Formula & Space group & Functional & Remark & Highest-frequency Γ mode without LO–TO splitting [1/cm] \\
\hline
AsO8PSb2 & Pm & DFT-r2SCAN & without LO-TO splitting & 1057 \\